Calculated properties

With r2SCAN+U+V (U and V by linear response), we obtain for KNiCl3 in Pm-3m (element: Ni) a highest r2SCAN+U+V on-site magnetic moment of 1.74 μB.
With r2SCAN+U+V (U and V by linear response), we obtain for Rb2MnF5 in P4/mmm (element: Mn) a highest r2SCAN+U+V on-site magnetic moment of 3.30 μB.